Computed values

Q: What does HSE06 give for ZrRuCoMg [F-43m] (remark: doubtful: a missing or small moment may come from starting with too little spin, or none)?
A: The D(E) averaged from about 0.2 eV below to about 0.2 eV above EF is 0.575 states/eV per atom and the average Fermi velocity is 5.495 10⁵ m/s.

Task: estimate the PBEsol result for NaTlO [Pmmn].
Answer: formation enthalpy -0.9 eV per atom

Task: estimate the vdW-DF2 result for TiMoNbO6 [P-31c] (remark: not the ground state).
Answer: magnetic moment 0.3 μB/atom

Task: estimate the r²SCAN+D3(BJ) result for SnMo3S7Te [P3m1].
Answer: mass per unit volume 5.306 g/cm³, mean nearest-neighbour distance 2.477 angstrom, a 3.318 angstrom, cell length c 24.90 angstrom and average of the 6 shortest interatomic distances from the Sn site 2.519 angstrom

Q: What does PBEsol give for ordered Na2Li2Hf0.5Ti0.5O4 [P-1]?
A: The volume is 11 Å^3/atom.

Q: What does PET-OMat-S (machine-learned potential) give for Co2PdCu2 [C2/m]?
A: The formation enthalpy is 0.1 eV per atom.

Task: estimate the rev-vdW-DF2 result for N [P-1] (at 3 GPa).
Answer: volume 15 Å^3/atom

Q: What does PBEsol give for LaSb2 [Cmmm]?
A: The mass per unit volume is 7.446 g/cm³, the mean nearest-neighbour distance is 3.180 angstrom, the a is 4.507 angstrom, the b is 16.70 angstrom, the cell length c is 4.533 angstrom and the mean first-shell distance at the Sb site is 3.395 angstrom.

Task: estimate the vdW-DF-C09 result for NbS3 [Cmcm].
Answer: D(E) averaged from about 0.2 eV below to about 0.2 eV above EF 0.262 states/eV per atom

Q: What does SevenNet-l3i5 (machine-learned potential) give for MnNi6Zn [P4/mmm]?
A: The VRH shear modulus G is 69.95 GPa, the E_Hill is 179.8 GPa, the C11 is 191.3 GPa, the C12 is 104.7 GPa, the C13 is 116.3 GPa and the C33 is 196.7 GPa.

Q: What does PBEsol give for Fe8Hg [I4/mmm]?
A: The magnetic moment is 2.2 μB/atom.

Q: What does LAK give for Sc2AgMg [Cmcm]?
A: The computed band gap is 0.0 eV.